Calculated properties

* gaseous NHMe, name: methylaminyl radical: binary-encounter-Bethe (BEB) theory on G0W0 levels//ωB97X-D3(BJ) (remark: not checked against measurements) position of the maximum in the electron ionisation cross-section 78 eV
* CH3CH2CH3* on Rh(100): optB88-vdW//rev-vdW-DF2 (remark: the same calculation in rev-vdW-DF2 missed its lab check) adsorption energy E_ads (negative = bound) -0.51 eV, ΔEf [CH4(g)/H2(g) reference] 0.83 eV
* F⁻-mediated splitting of SiH(GeH3)2-OH (SiGe model cluster) at its Si–O bond under aqueous conditions, with 3 extra explicit water molecules and 1 M etchant, via an associative route: ωB97M-V/C-PCM//B3LYP-D4 (remark: this method missed its lab check; in ωB97M-V/SMD it lies below a neighboring minimum, so is no barrier from that side) relative Gibbs energy of TS2 at 25 °C (Si-O cleavage and 2 H transfers, separated reactants set to zero) 83.6 kJ/mol
* intermediate in the gas-phase exchange of ligands between Co(CH2CHCH2)(CO)3 and Al(C2H5)3 to give Co(C2H5)(CO)3 and Al(CH2CHCH2)(C2H5)2, on the singlet surface, new bonds made with the old ones still present: ωB97X-D3(BJ) entropy change from the isolated reactants at 298 K and 1 bar -200.7 J/(mol K), Co–H bond length (additional bond between the reactants) 1.86 Å, Co-H Mayer bond order (extra bond between the reactants) 0.15, Σq_Hirshfeld (atoms of reactant 1) 0.17 e
* monoclinic zirconium(IV) oxide (#14), germanium-vacancy pair (Ge_Zr–V_O), charge +1, spin 1/2, on the O site with 3 Zr at a mean 2.09 Å, about C1 symmetry, nucleus: Ge with 4 O at 1.82 to 2.09 Å, part of the defect and with the most spin: PBEsol on HSE06 geometries (remark: this charge is never the stable one; the isotropic part lacks core polarization) ⁷³Ge isotropic HF parameter a -796 MHz, ⁷³Ge dipolar hyperfine constant T (A∥ = a_iso + 2T) -11.4 MHz
* rutile tin(IV) oxide, Re-for-Sn substitution, net spin moment: 0 μB for charge +3, 1 μB for charge +2: DD-r2SCAN (remark: such values missed their lab check) Franck–Condon shift dFC in charge state +3, from the geometry of charge state +2 0.95 eV, dimensionless Huang–Rhys coupling constant S for the defect relaxing in charge state +3 from its charge +2 geometry 24, effective phonon energy ħΩ in charge state +3, along the +3/+2 configuration coordinate 33 meV, Franck–Condon shift dFC in charge state +2, from the geometry of charge state +3 0.99 eV, dimensionless Huang–Rhys coupling constant S for the defect relaxing in charge state +2 from its charge +3 geometry 25, effective phonon energy ħΩ in charge state +2, along the +3/+2 configuration coordinate 34 meV
* first transition state in the aqueous cleavage of the Ge-Ge bond of Ge(OH)3-GeH3 (a cluster model of germanium) by NH2O⁻, 3 further explicit waters, etchant at 1 mol/L, associative path; at this point: Ge-O forms: ωB97M-V/SMD//B3LYP-D4 Ge–Ge(leaving group) Wiberg bond index 0.91, partial charge on the central Ge from IAO population analysis 1.33 e, q_IAO(leaving Ge) 0.25 e, Wiberg index for the partially formed Ge-O bond 0.10
* quartz (silicon(IV) oxide) (#154), zirconium-lithium pair (Zr_Si–Li_i), total spin moment of 0 μB in the +1 charge state and 1 μB in the 0 charge state: DD-r2SCAN mass-weighted lattice relaxation ΔQ between the +1 and 0 charge states 3.18 amu^½ Å, largest atomic displacement between the +1 and 0 charge states 0.26 Å